beta-quartz GeO2 (P6222) / revTPSS / electron effective mass: 0.39 m_0
In2Ga4Te3S3 (#8) / rVV10 / electron effective mass: 0.16 m_0
Hf2ZrTi2S10 (#12) / rev-vdW-DF2 (remark: doubtful: the gap is so narrow that the bands may be inverted) / electron effective mass: 0.64 m_0
NaSbS2 (sodium antimony disulfide) (#12) / r2SCAN / electron effective mass: 0.26 m_0
Mg4CdHgZn2Se8 (#6) / PBEsol / electron effective mass: 0.11 m_0
Cu2SnCl6 (R-3), sheet, 1 layer / vdW-DF-cx / electron effective mass: 0.88 m_0
InGa5Te4S2 (#8) / HISS / electron effective mass: 0.36 m_0
SbSe2 (#12) / rev-vdW-DF2 (remark: doubtful) / electron effective mass: 0.19 m_0
Zr2TiS4Se2 (#8), sheet, 1 layer / r²SCAN+D3(BJ) (remark: doubtful) / electron effective mass: 0.54 m_0
Mg2AgGaSeS3 (#8) / r2SCAN / electron effective mass: 0.23 m_0
Mg2ZnSn5O8 (#25) / HSE06 / electron effective mass: 0.55 m_0
MgCu2SnSe4 (Pmn21) / r²SCAN+rVV10 / electron effective mass: 0.08 m_0